Formula & Space group & System & measured & Method & Remark & Result \\
\hline
hexagonal TiMoCo4 & P-6m2, hexagonal & - & - & EAM (force field) & - & shear modulus (VRH average) 58.85 GPa; E_Hill 157.6 GPa; elastic constant C11 259.1 GPa; elastic constant C12 122.2 GPa; elastic constant C13 112.0 GPa; elastic constant C33 256.8 GPa \\
trigonal HfSi3C2Ge2 & P3m1, trigonal & - & - & SevenNet-l3i5 (machine-learned potential) & doubtful: it includes the strain energy of another functional's geometry & E_form 0.06 eV atom⁻¹ \\
trigonal TaNb2C3 & P-3m1, trigonal & on the lattice of TaNb2N3 & - & DFT-PBE & - & mean NN distance 2.202 angstrom; avg. NN distance at the C site (6 neighbors) 2.207 angstrom \\
rhombohedral LiPNF & R3m, rhombohedral & - & - & PBE+D3(BJ) & - & E_form -1.24 eV atom⁻¹ \\
NiFe & P-6m2 & -0.8% uniaxial strain along [1-100] & unstrained NiFe (tetrataenite, P4/mmm): density = 8.28 g/cm³ & DFT-PBEsol & - & cell length a 2.460 angstrom; c 4.064 angstrom; volumetric mass density 8.877 g/cm^3; mean NN distance 2.460 angstrom; shortest Fe–X distance (X in the first shell) 2.460 angstrom; first-shell Fe bond distance (max.) 2.483 angstrom \\
orthorhombic KLaZr2O6 & Pmma, orthorhombic & -0.75% biaxial strain in the (001) plane & - & DFT-PBE & - & volume per atom 14.1 Å^3/atom \\
CsCl-type cobalt aluminide & - & at 5 GPa & - & revTPSS & - & electronic density of states near the Fermi level (within about 0.2 eV) 0.355 states/eV per atom \\
gamma-TiAl & P4/mmm & at 9 GPa & - & EAM (force field) & - & lowest zone-center optical phonon frequency (negative if imaginary) 311.8 1/cm \\